1. B4NP2As [Pmm2], at 1 GPa: r2SCAN+D3(BJ) volume 14 Å^3/atom
2. Mo2PtNiSi2 [F-43m]: PET-OMat-S (machine-learned potential) volume 16 Å^3/atom